DFT results

## CGe2Si5 (space group I-42m), +1.5% shear strain between [110] and [001]
PET-OMat-S+D3(BJ) (machine-learned potential) results
lowest optical phonon at the zone centre (negative if imaginary): 139.7 cm⁻¹

## tetragonal FeCoNi2 (space group P4/mmm, #123), -1% biaxial strain in the (001) plane
r²SCAN results
magnetic moment: 1.5 μB/atom

## cubic ZrPdNiSn (space group F-43m, #216)
GGA-PBEsol results
density of states within about 0.2 eV of the Fermi level: 0.519 states/eV per atom
mean Fermi velocity: 4.137 10⁵ m/s
shear modulus (Hill average): 30.59 GPa
Young's modulus (Hill average): 86.34 GPa
elastic constant C11: 174.5 GPa
elastic constant C12: 155.9 GPa

## orthorhombic PbSn2S2Se (space group Cmc2_1, #36)
rSCAN results
remark: doubtful: it includes the strain energy of another functional's geometry
formation energy: -0.5 eV/atom

## trigonal Bi3Sb2Se (space group P-3m1, #164)
r²SCAN results
density: 8.516 g/cm³
mean distance to the nearest neighbour: 3.125 Å
lattice constant a: 4.460 Å
lattice constant c: 10.74 Å
mean distance from the Se site to its 6 nearest neighbours: 3.113 Å

## HfIrGe (space group P-6m2)
HSE results
bulk modulus: 205 GPa

## tetragonal ZrTiZnGa (space group I-4m2, #119)
rev-vdW-DF2 results
formation energy: -0.4 eV/atom

## tetragonal VCuAl2 (space group P4/mmm, #123), on the lattice of VPtAl2
HSE results
calculated band gap: 0.0 eV

## monoclinic Cu2ZnGeSeSTe2 (space group Cm, #8)
r²SCAN+D3(BJ)-ATM results
formation energy: -0.3 eV/atom

## rhombohedral InGa4PSb4 (space group R3m, #160)
HSEsol results
volume: 28 Å³/atom

## HfZr3C (space group Pm-3m)
BEEF-vdW results
volume: 20 Å³/atom

## orthorhombic SiGe (space group Pmma, #51), +4.5% biaxial strain in the (010) plane, other dimensions held
r²SCAN results
mean distance to the nearest neighbour: 2.452 Å
shortest distance from Si to its first shell of neighbours: 2.452 Å
longest distance from Si to its first shell of neighbours: 2.462 Å

## tetragonal Ba2SH2 (space group I4/mmm, #139)
vdW-DF3-opt2 results
highest zone-centre vibration of the computed cell: 920.6 cm⁻¹

## trigonal CaScAg2Pb2 (space group P-3m1, #164), on the lattice of CaScCu2Pb2
HSE results
density of states within about 0.2 eV of the Fermi level: 0.374 states/eV per atom

## monoclinic K2LaBiSe4 (space group P2/m, #10)
vdW-DF3-opt1 results
remark: doubtful
electron effective mass: 0.29 m_e

## monoclinic V2MoTe6 (space group C2/m, #12)
HISS results
remark: doubtful
density of states within about 0.2 eV of the Fermi level: 0.186 states/eV per atom